Calculated properties

compound & space group & case & functional & remark & result \\
\hline
Al2PAs & R3m & neutral Al-on-P antisite, under +4.5% of biaxial strain in the (0001) plane ({111} on the underlying cubic axes), 28-atom cell & r2SCAN+D3(BJ) & - & calculated gap between the highest occupied and lowest unoccupied levels 0.473 eV \\
ZrSSe & P3m1 & free-standing 2D crystal, number of layers: 2 & HSE06@PBE & doubtful & valence band maximum below the vacuum level 6.22 eV \\
In4AsSb3 & P-4m2 & neutral As vacancy, 32-atom cell & GGA-PBE & - & mean outward displacement of first-shell atoms from the defect site 0.075 Å; maximum displacement of a host atom from its unrelaxed position 0.668 Å \\
Ga₅AlP₄As₂ & P3m1 & Zn atom occupying a Ga lattice site (site 3 of 5), 1 of 15 replaced & PBEsol+D3(BJ) & doubtful: it includes the strain energy of another functional's geometry & ΔE_sub 0.79 eV \\
HfZrGe₂O₈ & I-4 & neutral O interstitial, 24-atom simulation cell & r²SCAN & - & calculated largest gap near E_F 4.520 eV; calculated gap between the highest occupied and lowest unoccupied levels 4.520 eV \\
SnGeO₄ & P2 & - & GGA-PBE & - & calculated density 4.323 g/cm³; mean nearest-neighbour distance 1.822 Å; unit-cell edge length a 6.024 Å; b-axis length 5.214 Å; c-axis length 9.368 Å; angle β between the conventional lattice vectors a and c 90.39 degrees \\
Ca₂SbCl & P3m1 & (11-20) surface plane, film thickness 9.2 Å & GGA-PBEsol & - & mean nearest-neighbour distance 2.814 Å; separation of the film's two opposite outermost atomic planes 7.297 Å; minimum interatomic distance 2.678 Å \\
LiCo2 & P63/mmc & Fe substituting for Co (site 1 of 2), 1 in 24 & r²SCAN & - & N(E) within ~0.4 eV of E_F 0.643 states/eV per atom; spin polarization near the Fermi level -62.03 %; total magnetization of the cell 41.25 μB; largest local spin magnetic moment μ_spin 2.866 μB \\